Calculated properties

Task: estimate the DFT (r2SCAN) result for Y3ONS2 (C2/m).
Answer: ρ_calc 4.41 g/cm³, decomposition energy (negative if stable) 7 meV/atom and atomization energy per atom 6.39 eV/atom

Q: What does diffusion Monte Carlo on cohesion (with LDA's fixed nodes) give for monoclinic P (#12)?
A: The atomisation energy per atom calculated with diffusion QMC is 3.21 eV/atom.
In the lab, P (P4 (white), I-43m) shows a cohesive energy of 314.64 kJ/mol (enthalpy of atomisation).

Task: estimate the DFT (r2SCAN) result for orthorhombic FeSe2 (#61).
Answer: net spin moment 0.00 μB/atom

Task: estimate the r2SCAN+rVV10 result for the (100) surface of NaCuS2 (Pnnm).
Answer: surface energy per unit area 0.49 J m-2